Calculated properties

compound & space group & case & method & calculated energy gap [eV] & measured \\
\hline
Ge5C & P21, monoclinic & +4.5% uniaxial strain along [010] & MS2 & 0.00 & - \\
strontium peroxide & Cmcm, orthorhombic & +2.25% uniaxial strain along [001] & evGW@r²SCAN & 6.42 & - \\
MoRu5 & P-62m, hexagonal & - & AM05 & 0.00 & - \\
GaBNP & Pmc21, orthorhombic & -3.6% uniaxial strain along [100] & vdW-DF3-opt1 & 0.18 & - \\
Zn2Cd3HgO6 & P1, triclinic & - & PBEsol+D3(BJ) & 0.00 & - \\
LiRbK2OI2 & I4mm, tetragonal & - & DFT-PBEsol & 1.79 & - \\
ScRhTe & F-43m, cubic & +1.5% biaxial strain in the (001) plane & DFT-HSE06 & 0.89 & - \\
IrGe2 & Pnnm, orthorhombic & - & HSE12s & 0.00 & - \\
Hf3VO8 & Immm, orthorhombic & - & DFT-PBEsol & 0.00 & - \\
YVO4 & P2/c & on the lattice of InVO4 & TASK & 2.76 & unstrained YVO4 (I41/amd): band gap 3.8 eV \\
tetragonal barium peroxide & - & -1.5% biaxial strain in the (110) plane & DFT-HSE06 & 3.75 & - \\
CdHg3H4Br4 & P1, triclinic & - & DD-r²SCANH & 3.78 & - \\
HfZrS3Se & Pm, monoclinic & +1% uniaxial strain along [001] & DSH & 1.78 & - \\
Y6C2NO3 & C2/m, monoclinic & at 2 GPa & DFT-PBEsol & 0.00 & - \\
Ge3Si11 & R3m, rhombohedral & +0.8% uniaxial strain along [1-100] & optPBE-vdW & 0.59 & - \\
Li2Mg2TlGaO6 & C2, monoclinic & - & LAK & 2.56 & - \\